Calculations on CeRu2Si2 (I4/mmm, No. 139) with r2SCAN meta-GGA yield a distance between the nearest ruthenium and silicon atoms of 2.38 Å and a distance between the nearest cerium and ruthenium atoms of 3.21 Å.